{"compound": "Sc2GaAlN4", "space_group": "Pm", "system": "neutral Al-on-Sc antisite (site 1 of 2), 32-atom cell, from the pure elements", "method": "SevenNet-0+D3(BJ) (machine-learned potential)", "defect formation energy [eV]": 0.64}